First-principles data

- Tl3La3HfSe8 (space group R-3m): r2SCAN+rVV10 electrons per atom (filled shells, Hf 5d) 2.5, electrons per atom (filled shells, Se 4p) 4.6, band centre from the valence band top (filled shells, Se 4p) -2.23 eV
- NiAs-type nickel polonide: r²SCAN interband ε2 (0.5 eV) 79, interband ε2 (0.75 eV) 39, interband ε2 (1 eV) 23, interband ε2 (1.25 eV) 21, interband ε2 (1.5 eV) 21, interband ε2 (2 eV) 16
- sodium pyrosulfate (space group P-1): HSE06 computed least direct gap 7.50 eV, computed band gap with spin-orbit coupling 7.39 eV
- TlZnCrF6 (space group P312): r2SCAN+U energy above hull 20 meV/atom, density 4.94 g/cm³, formation energy with spin-orbit coupling -2.643 eV/atom
- CsGeVCl6 (space group P312): r2SCAN+U+rVV10 mean Bader charge (Cs) 0.90 e, mean Bader charge (Ge) 1.21 e, mean Bader charge (V) 1.78 e, mean Bader charge (Cl) -0.65 e
- Pd8Zn2In (space group Immm): r²SCAN mean Bader basin volume (Pd) 16.7 Å³, mean Bader basin volume (Zn) 11.0 Å³, mean Bader basin volume (In) 14.3 Å³
- Ca2RhGe (space group Amm2): r²SCAN field gradient Vzz (Rh) -4.36 ×10²¹ V/m², field gradient's asymmetry (Rh) 0.19, field gradient Vzz (Ge) 3.96 ×10²¹ V/m², field gradient's asymmetry (Ge) 0.43, quadrupole coupling size (Ge) 18.8 MHz, highest NQR line (Ge) 3.08 MHz
- BaSrNi3 (space group P3m1): r2SCAN+rVV10 states at the Fermi level per eV per atom of its element (Ba 5d) 0.43, states at the Fermi level per eV per atom of its element (Sr 4d) 0.36, states at the Fermi level per eV per atom of its element (Ni 3d) 0.64